reaction Ir(EtCp)(cod)* + O* → Ir(cyclo[CCH2CH2CHCHCH2CH2CH])(EtCp)* + OH* on Ir(100), cod: 1,5-cyclooctadiene
functional: harmonic transition-state theory on RPBE//rev-vdW-DF2
remark: an adsorbate's ring lies on the surface, and has nearly left its metal
log10 of the reverse reaction rate per site in s⁻¹ at unit coverages and 300 °C: -17.5

decomposition of surface-bound O3 to surface-bound O2 and O on Ru(0001) with 5.9 coadsorbed Cl atoms per nm², in-plane cell area 1.02 nm²
functional: harmonic transition-state theory on r²SCAN+rVV10//rev-vdW-DF2
remark: the same calculation in rev-vdW-DF2 missed its lab check on clean surfaces' barriers; no saddle, as the path falls straight to the products
log10 of the reverse reaction rate per site in s⁻¹ at unit coverages and 300 °C: -12.8
log10 of the reactive sticking probability at 300 °C, assuming no blocking by the layer: 0.0

reaction Mo(CH2CHCH2)Cp(CO)2* → Mo(cyclo[CCHCHCHCH])(CH2CHCH2)(CO)2* + H* on Mo(110)
functional: harmonic transition-state theory on rev-vdW-DF2
remark: this method missed its lab check on barriers; an adsorbate's ring lies on the surface, and has nearly left its metal; it probably has a faster way to split
log10 of the reverse reaction rate per site in s⁻¹ at unit coverages and 300 °C: -2.2

Pt(CH2)(CH3)(CO)2* → Pt(CH3)(CO)2* + CH2* on Pt(111)
functional: harmonic transition-state theory on optB88-vdW//rev-vdW-DF2
remark: the same calculation in rev-vdW-DF2 missed its lab check on barriers; a ligand is bound by another atom than usual; the barrier may be far too high, as the path may not begin at the reactant's lowest pose
log10 of the reverse reaction rate per site in s⁻¹ at unit coverages and 300 °C: 9.3

the reaction AlI4* → AlI3* + I* on Al-terminated Al3Ti(110)
functional: harmonic transition-state theory on rev-vdW-DF2
remark: this method missed its lab check on barriers
log10 of the reverse reaction rate per site in s⁻¹ at unit coverages and 300 °C: -1.8

the reaction CH3CHCHNCH3* → CH3CCHNCH3* + H* on Al/Cu-terminated θ-CuAl2(101)
functional: harmonic transition-state theory on r²SCAN+rVV10//rev-vdW-DF2
remark: the same calculation in rev-vdW-DF2 missed its lab check on barriers; the surface itself rearranges
log10 of the reverse reaction rate per site in s⁻¹ at unit coverages and 300 °C: 5.8

reaction SiH4* → SiH3* + H* on Si-terminated PtSi(011) (axes b < a < c) precovered with 3.8 CH3 per nm², in-plane cell area 1.58 nm²
functional: harmonic transition-state theory on RPBE//rev-vdW-DF2
log10 of the reverse reaction rate per site in s⁻¹ at unit coverages and 300 °C: -3.9
log10 of the reactive sticking probability at 300 °C, assuming no blocking by the layer: -10.3

Rh(cycloocta-1,5-diene)(C5H5)_ads + O_ads → Rh(cyclo[CH2CH2CHCHCH2CHCHCH])(C5H5)_ads + OH_ads on the (100) facet of rhodium, cod: 1,5-cyclooctadiene
functional: harmonic transition-state theory on RPBE//rev-vdW-DF2
remark: an adsorbate's ring lies on the surface, and has nearly left its metal; a lower path, on which other bonds change too, may exist
log10 of the reverse reaction rate per site in s⁻¹ at unit coverages and 300 °C: -5.1

reaction CH* → C* + H* on Co/Si-terminated CoSi(100) precovered with 15.4 Si per nm², in-plane cell area 1.17 nm²
functional: harmonic transition-state theory on optB88-vdW//rev-vdW-DF2
remark: the same calculation in rev-vdW-DF2 missed its lab check on clean surfaces' barriers; the surface itself rearranges; the layer rearranges into a higher form than its reference, and a lower one may exist
log10 of the reverse reaction rate per site in s⁻¹ at unit coverages and 300 °C: 0.1

reaction CoCp(CO)2* + O* → Co(cyclo[CCHCHCHCH])(CO)2* + OH* on Co(0001)
functional: harmonic transition-state theory on rev-vdW-DF2
remark: this method missed its lab check on barriers; a ligand is bound by another atom than usual; an adsorbate's ring lies on the surface, and has nearly left its metal
log10 of the reverse reaction rate per site in s⁻¹ at unit coverages and 300 °C: 4.2

SiH2Br2(ads) → SiH2Br(ads) + Br(ads) on clean Si-terminated ZrSi2(021), axes c < a < b
functional: harmonic transition-state theory on RPBE//rev-vdW-DF2
remark: the saddle is mainly another motion than the bond's breaking
log10 of the reverse reaction rate per site in s⁻¹ at unit coverages and 300 °C: -2.4
log10 of the reactive uptake coefficient per gas-surface collision at T = 300 °C: -9.2

Si3H8* + F* → SiH3SiH2SiH2* + HF* on Ti5Si3(0001) (Si/Ti termination)
functional: harmonic transition-state theory on r²SCAN+rVV10//rev-vdW-DF2
remark: the same calculation in rev-vdW-DF2 missed its lab check on barriers; run without spin, with rev-vdW-DF2's change with spin added; the program warned about an electronic state; an adsorbate has partly split; a much lower path may exist; only an estimate, as no saddle converged
log10 of the reverse reaction rate per site in s⁻¹ at unit coverages and 300 °C: 5.4

the reaction NiCp(NO)* → Ni(cyclo[CCHCHCHCH])(NO)* + H* on Ni-terminated δ-Ni2Si(100) (axes b < a < c) precovered with 15.3 Si per nm², 1.05 nm² cell
functional: harmonic transition-state theory on optB88-vdW//rev-vdW-DF2
remark: the same calculation in rev-vdW-DF2 missed its lab check on clean surfaces' barriers; the surface itself rearranges; an adsorbed state may be short-lived; a lower path, on which other bonds change too, may exist
log10 of the reverse reaction rate per site in s⁻¹ at unit coverages and 300 °C: -10.4

the reaction Ni(tmeda)Cl2* + Al(CH3)2* → Ni(tmeda)Cl* + Al(CH3)2Cl* on Ni(111), tmeda: tetramethylethylenediamine
functional: harmonic transition-state theory on r²SCAN+rVV10//rev-vdW-DF2
remark: the same calculation in rev-vdW-DF2 missed its lab check on barriers; a bond is so stretched that an adsorbate may be little more than its pieces; a pose with a barely broken bond is lower; the path may rise further; only an estimate, as no saddle converged
log10 of the reverse reaction rate per site in s⁻¹ at unit coverages and 300 °C: 5.2